{"formula": "Si(100) (2×1) reconstructed surface with every dimer atom capped by one H", "case": "reaction Ru(dmbd)(CO)3 → Ru(dmbd)(CO)2* + CO (Ru(dmbd)(CO)3 = tricarbonyl(2,3-dimethylbutadiene)ruthenium), supercell area of 1.18 nm²", "xc": "optB88-vdW//r²SCAN+rVV10", "remark": "r2SCAN+rVV10 missed its lab check on barriers", "surface reaction barrier starting from the adsorbed state [eV]": 1.57, "apparent activation energy relative to the separated reactants [eV]": 0.85}
{"formula": "H at the Σ11 (113)[1-10] symmetric tilt grain boundary in fcc Al", "case": "one solute atom per 0.93 nm²", "xc": "r²SCAN", "remark": "not checked against measurements", "free-surface segregation energy, ΔE_seg^FS, relative to interstitial solute in bulk Al, for the lowest-energy site on either fracture surface (negative = segregation favored) [eV]": -0.80}
{"formula": "S substituting for Mo at the coincidence interface of tetragonal MoSi2(110) with Ta-terminated WC-type TaN(0001)", "case": "one impurity atom per 0.71 nm², near-coincidence match of 4:9 surface cells, in-plane rotation 0.1°, misfit accommodated by straining TaN 2.8% and 2.5%", "xc": "RPBE", "remark": "the same calculation in r2SCAN missed its lab check; an idealized interface, with no sites tried inside the TaN; the conductor would break within itself first", "effect of solute on work of separation, per solute atom, Rice-Wang (positive = cohesion-enhancing, negative = embrittling), TaN-side fracture surface carrying the solute [eV]": -4.59}
{"formula": "bare Cu2O(111)", "case": "ordered monolayer of the thiol C2H6S (R-SH → RS* + H*, R = ethyl, H* on a surface anion)", "xc": "r²SCAN+rVV10 on rev-vdW-DF2 geometries", "remark": "not checked against measurements; a non-stoichiometric surface may be more stable; a small difference, which magnifies errors; at one density or more, the molecules pull a cation off the surface, and may etch it; at one density or more, includes a rearrangement of the surface", "differential reaction energy per molecule from 3.23 to 4.84 molecules/nm² (negative = favorable) [eV]": -1.8}
{"formula": "4H-SiC", "case": "fluorine–carbon complex (F_i–C_i), 4H polytype, charge -2, spin 1/2, about Cs symmetry, nucleus: Si with 5 C at 1.86 to 1.95 Å, 1.87 Å from the atom with the most spin", "xc": "HSE06", "remark": "the isotropic part lacks core polarization", "Fermi-contact hyperfine coupling a for silicon-29 [MHz]": 21.7, "A_dip(²⁹Si) (A∥ = A_iso + 2A_dip) [MHz]": 0.22}
{"formula": "the aqueous cleavage of the Si-F bond of Si(SiH3)3-F (a cluster model of silicon after a halogen's etch) by H3PO4", "case": "3 further explicit waters, etchant at 1 mol/L, associative path", "xc": "ωB97M-V/SMD//B3LYP-D4", "remark": "this method missed its lab check", "Gibbs energy change ΔG for forming the prereaction complex from the separated reactants at 25 °C [kJ mol⁻¹]": 19.7, "ΔG(INT) vs. separated reactants (adduct, 25 °C) [kJ mol⁻¹]": 46.8, "free-energy change from the separated reactants to the second transition state (Si–F bond scission accompanied by hydrogen transfer) at 25 °C [kJ mol⁻¹]": 61.3, "ΔG of the product complex vs. separated reactants (25 °C) [kJ mol⁻¹]": 25.2}
{"formula": "monoclinic HfO2", "sg": "P21/c", "case": "La on Hf's site next to a vacancy of O, charge +2, spin 1/2, on the O site with 3 Hf at a mean 2.08 Å, about C1 symmetry, nucleus: O with 2 Hf at 1.98 to 2.17 Å and 1 La at 2.40 Å, 2.39 Å from the atom with the most spin", "xc": "PBEsol on HSE06 geometries", "¹⁷O isotropic hyperfine coupling constant [MHz]": -25.4, "oxygen-17 anisotropic hyperfine constant b, defined by A∥ = a + 2b [MHz]": -38.0, "¹⁷O CQ [MHz]": -3.87, "atomic spin population (Voronoi partitioning) [electrons]": 0.249}
{"formula": "reaction 2 RuCp2(g) + 3 SiHCl3(g) + 13 H2(g) → Ru2Si3(s) + 10 C2H4(g) + 9 HCl(g)", "xc": "ωB97M(2) with measured sublimation enthalpies and rev-vdW-DF2's formation energy of the solid", "remark": "the same calculation in ωB97M-V missed its lab check", "ΔH(298 K) of reaction [eV]": 5.18}
{"formula": "amorphous SiO2 with 4.1×10¹⁴ OH/cm²", "case": "reaction [C2H3O2]* + MoO2Cl2 → Cl* + [C2H3O2]MoO2Cl at a full inhibitor layer of acetic acid (bound by AcOH + OH* → C2H3O2* + H2O; 3.4 per nm²), less one molecule per cell,, 1.45 nm² supercell, gas pressure 10 Pa", "xc": "transition-state theory on r²SCAN+rVV10", "remark": "not checked against measurements; one patch of a glass that a learned potential made; the slab has a lower form; with estimated vibrations", "log10 of the net turnover frequency in s⁻¹ at 250 °C, neglecting competing reactions": -7.3, "log10 of the net turnover frequency in s⁻¹ at 400 °C, neglecting competing reactions": -5.8, "log10 of the net turnover frequency in s⁻¹ at 550 °C, neglecting competing reactions": -4.8}
{"formula": "bare Cu(100) surface", "case": "ordered monolayer of the carboxylic acid C19H38O2 (R-COOH → RCOO* + ½ H2, R = octadecyl), 5.26 molecules/nm², 2 per cell", "xc": "rev-vdW-DF2", "gauche defect count of the molecular tails [per cell]": 0, "number of adsorbate–surface bonds averaged over the molecules [per molecule]": 2, "mean bond length between adsorbate O and surface Cu [Å]": 1.96}
{"formula": "CH3NCCH2 on the Si-terminated (111) surface of NiSi2", "xc": "detailed balance with unit sticking on r²SCAN+rVV10//rev-vdW-DF2", "remark": "the same calculation in rev-vdW-DF2 missed its lab check on binding energies", "log10 of the rate constant for desorption in s⁻¹ at 200 °C": -5.6, "log10 of the rate constant for desorption in s⁻¹ at 300 °C": -1.3, "log10 of the rate constant for desorption in s⁻¹ at 400 °C": 1.6}
{"formula": "the gas-phase ion-pair formation e⁻ + CNMe → CH2NC⁺ + H⁻ + e⁻", "case": "parent molecule: methyl isocyanide", "xc": "ωB97M-V//ωB97X-D3(BJ)", "remark": "not checked against measurements", "0 K thermochemical threshold energy [eV]": 12.56}
{"formula": "Au on Pt's site beside a vacancy of Se in free-standing monolayer 1T-PtSe2", "xc": "HSE06", "stable charge state at midgap Fermi level [e]": 0.00, "most positive thermodynamically stable charge [e]": 1, "most negative stable charge state [e]": -1}
{"formula": "helium–yttrium neutral-atom pair in isolation", "case": "in the lowest electronic state located", "xc": "scalar-relativistic r²SCAN", "energy spacing of the two most stable electronic configurations identified at an interatomic distance of 3.5 Å [eV]": 0.04}
{"formula": "gas-phase NH2⁺ formation via e⁻ + PH2(NH2) → PH2 + NH2⁺ + 2e⁻", "xc": "r²SCAN-D4//ωB97X-D3(BJ)", "remark": "not checked against measurements", "0 K thermochemical threshold energy [eV]": 14.04}
{"formula": "cubic Rh", "sg": "Fm-3m", "case": "platinum substitutional (PtRh)", "xc": "RPBE", "remark": "the same calculation in PBEsol missed its lab check", "diagonal component of the isotropic elastic dipole tensor, P11 = P22 = P33 (positive for lattice expansion) [eV]": 2.3}